Simulation summary

Mg2CuGaS4 (#121), Se_{S} center, on 1 of 16 sublattice sites
functional: r2SCAN
substitution energy: 0.42 eV

(100) Na2CdSiSe4 surface (#121), 11.2-Å-thick slab
functional: r²SCAN+rVV10
valence band maximum below the vacuum level: 6.15 eV

Zr2ZnSi (#5), Hf_{Zr} center (next to 3 Si and 4 Zn), on 1 of 14 sublattice sites
functional: r²SCAN+rVV10
density of states within about 0.4 eV of the Fermi energy: 0.581 states/eV per atom

Sr6N2OF3 (#12)
functional: AM05
calculated VBM–CBM gap: 0.00 eV